DFT results

## hexagonal scandium oxysulphide [P6_3/mmc, no. 194]
a thermal average over PBEsol's bands (fitted to HSE06's) results
m*_cond (electrons, HSE06 bands): 0.767 m0

## monoclinic PbGe3Se4 [Pm, no. 6]
r2SCAN's bands fitted to HSE06's (with spin-orbit coupling) results
HSE06+SOC band gap of the bands used: 0.85 eV

## rhombohedral Y3CoO6 [R-3, no. 148], (11-23) slab, spin-paired calculation
r2SCAN meta-GGA results
remark: may be polar
surface energy per unit area: 1.43 J m-2

## chalcopyrite MgSiAs2 [I-42d], temperature: 300, grain: 20
Boltzmann equation in PBEsol results
isotropic average of κ_ph at T = 300 K from the Peierls-Boltzmann equation at the PBEsol level: 11.51 W m-1 K-1
lowest directional κ_L at 300 K from the PBEsol phonon Boltzmann transport equation: 10.90 W m-1 K-1
max/min anisotropy ratio of κ_lat at 300 K from Boltzmann transport calculations using the PBEsol functional: 1.08
average phonon linewidth-to-frequency ratio at 300 K from the Boltzmann transport equation with PBEsol: 0.70 %
interband tunnelling share of κ_lat at 300 K (Boltzmann equation, PBEsol functional): 1.00 %
directionally averaged κ_L at 300 K for 20 nm grains from the PBEsol phonon BTE: 2.98 W m-1 K-1

## Cd4Te3S [R3m]
r2SCAN meta-GGA results
crystallographic density D_x: 5.50 g/cm3
formation energy ΔE_cp relative to the most competing phases: 38 meV atom⁻¹
cohesion energy: 2.35 eV/atom

## Cs2SiSe2S [C2/m], (11-2) surface
r2SCAN+rVV10 results
remark: perhaps lowered by a distortion
surface energy per unit area: 0.27 J m-2

## orthorhombic AgZnInTe3 [C222, no. 21], (001) slab
r2SCAN meta-GGA results
surface energy per unit area: 0.28 J m-2

## spinel cadmium manganite
r2SCAN meta-GGA results
maximum magnetic moment on an individual atom: 3.25 Bohr magnetons
magnetisation μ_0M: 0.00 T
lowest energy among non-FM spin configurations, referenced to FM: -61 meV per magnetic atom

## trigonal GdCrTeO6 [P-31c, no. 163]
r2SCAN+U results
maximum magnetic moment on an individual atom: 6.88 Bohr magnetons
magnetisation μ_0M: 0.00 T
lowest energy among non-FM spin configurations, referenced to FM: -3 meV per magnetic atom

## CaCu2O4 [I41/a]
HSE06 hybrid DFT results
calculated minimum direct energy gap: 2.34 eV

## tetragonal BaAg2Sn2 [I4/mmm, no. 139], (112) slab
r2SCAN meta-GGA results
WF: 3.89 eV

## orthorhombic ErAsSe [Pnma, no. 62]
r2SCAN+rVV10 results
formation energy from the elements: -1.68 eV/atom